DFT results

When gallium on the germanium site (next to 4 Ge) in orthorhombic ordered Ge0.625Si0.375 (Pmm2) (1/20 substitution) is calculated with GFN1-xTB (tight binding), the theoretical largest spacing between adjacent energy levels near the Fermi level is 0.301 eV and the theoretical occupied-unoccupied gap is 0.000 eV.